Computed values

At the r²SCAN level, a (112̄0)-oriented Zr₄InSiC₂ surface in P6̄m2 (slab thickness = 8.3 Å) shows a mean density of states in a window of roughly ±0.2 eV centred on E_F of 0.610 states/eV per atom.

According to PBEsol, a (100)-oriented HoAu₂Si₂ surface in I4/mmm (slab thickness = 8.5 Å) has a mean density of states in a window of roughly ±0.2 eV centred on E_F of 1.210 states/eV per atom, a near-E_F spin polarization of -66.11 % and a maximum atom-resolved spin moment of 3.550 μ_B.

According to SG4, Ni2GaGe2 in Pmmn has a mean density of states in a window of roughly ±0.2 eV centred on E_F of 0.357 states/eV per atom.

At the HSE06 level, the (100) surface of Ga5P2As2Sb in C2 (4.5 Å film) shows a theoretical band gap E_g of 0.00 eV.

According to HSE06, a neutral Zr vacancy (next to 5 N and 2 O) in Zr₅N₅O₂ in C2/m (periodic cell with 36 atoms) has a mean density of states in a window of roughly ±0.4 eV centred on E_F of 0.101 states/eV per atom.

At the r²SCAN level, a (001)-oriented V₁₀Mo surface in C2/m (slab thickness = 5.6 Å) shows a work function φ of 3.71 eV.

According to r²SCAN, S substituting for P in Mg2Sn2PAs3 in C2 (1 in 4) has an energy of substitution of -0.23 eV.

At the HSE06 level, a neutral Se vacancy (site 5 of 7) in Cd4Zn4Se7Te in Pm (32-atom cell, from the pure elements) shows a defect formation energy of 3.04 eV.

According to MGGAC, Cr2TeO6 in P42/mnm has a maximum atom-resolved spin moment of 2.859 μ_B. Experiment gives Cr2TeO6 (P42/mnm) an ordered moment of 2.45 μB (for Cr, 4.2 K).

At the r²SCAN level, P at the O position (site 2 of 3) in LaBiAl₂O₆ in Imm2 (16.7% P-doped) shows a lattice parameter a of 5.572 Å, a b-axis length of 8.393 Å, a c lattice constant of 5.421 Å, an average distance from the dopant site to its 2 nearest neighbors of 2.407 Å and a volume change per atom of 15.27 %.

At the PBEsol level, CaNi₂Al₂ in Fmmm shows a lattice parameter a of 5.632 Å, a b-axis length of 5.641 Å, a c lattice constant of 10.26 Å, a ρ_calc of 4.309 g/cm3, a mean NN distance of 2.522 Å and a mean separation ⟨d⟩ between aluminum and its 4 closest neighbors of 2.429 Å.

At the r²SCAN level, Bi at the Sb position (next to 2 B) in In₂BSb₃ in I4̄m2 (substituted fraction x = 1/15) shows a lattice parameter a of 4.279 Å, a c lattice constant of 19.11 Å, an average distance from the dopant site to its 2 nearest neighbors of 2.582 Å and a volume change per atom of 0.718 %.

At the HSE06 level, a neutral In vacancy (site 3 of 4) in In₄Ga₂PAs₅ in Pmm2 (periodic cell with 24 atoms) shows a theoretical largest energy gap near the Fermi level of 0.476 eV and a theoretical HOMO-LUMO gap of 0.000 eV.

According to r²SCAN, VIn₄ in Im3̄m has a ρ_calc of 6.700 g/cm3, a mean NN distance of 2.738 Å, a lattice parameter a of 6.324 Å and a mean separation ⟨d⟩ between indium and its 2 closest neighbors of 2.738 Å.

According to PBEsol, a (101)-oriented SrFe₂P₂ surface in I4/mmm (slab thickness = 7.1 Å) has a work function φ of 4.48 eV.

According to r²SCAN, a (110)-oriented half-Heusler MgCuSb surface (slab thickness = 8.7 Å) has a mean NN distance of 2.604 Å, a geometric slab thickness excluding atomic radii of 6.717 Å and a shortest nearest-neighbor distance of 2.504 Å.